{"compound": "Sr7MgSi4", "space_group": "P-43m, no. 215", "method": "PET-OMat-S (machine-learned potential)", "remark": "doubtful: the cell and its end members may not have kept one structure", "mixing energy relative to Mg2Si and Sr2Si in the Fm-3m structure [meV/atom]": 41.90}